{"compound": "tetragonal Si35C37", "space_group": "P-4m2", "system": "ion: Cu, by: interstitial, directions: 1", "method": "a search for hops corrected in HSE06 (with a learned potential, which alone relaxed some or all structures)", "remark": "here with no correction for the supercell's size", "Em (Cu_i, lowest-barrier path, HSE06) [eV]": 2.24}
{"compound": "orthorhombic Cd2Zn4(NH2)3F9", "space_group": "Pmn21", "system": "(201) surface", "method": "r2SCAN", "remark": "perhaps lowered by a distortion", "E_surf [J/m²]": 0.42}
{"compound": "monoclinic CsSnGeSiP3", "space_group": "C2/m", "method": "r2SCAN+rVV10", "shear modulus [GPa]": 14, "elastic modulus [GPa]": 35}
{"compound": "Mo4FeCo3Si4", "space_group": "Pm", "method": "r2SCAN", "density ρ [g cm⁻³]": 8.29, "E_hull (compound itself excluded from the hull) [meV/atom]": 18, "energy of cohesion [eV per atom]": 5.40, "D(EF) [per eV per atom]": 0.47}
{"compound": "MgTiPt2", "space_group": "Fm-3m", "method": "PBEsol", "shear modulus [GPa]": 29, "elastic modulus [GPa]": 83}
{"compound": "orthorhombic LiHf2O4F", "space_group": "Cmcm", "method": "HSE06", "calculated minimum direct band gap [eV]": 6.99, "density ρ [g cm⁻³]": 6.76, "E_hull (compound itself excluded from the hull) [meV/atom]": 124}
{"compound": "tetragonal Os3Ga2Ge3", "space_group": "P-4n2", "method": "r2SCAN", "enthalpy of formation [eV per atom]": -0.10}
{"compound": "orthorhombic LaY2SbN", "space_group": "Cmcm", "method": "r2SCAN", "enthalpy of formation [eV per atom]": -1.22}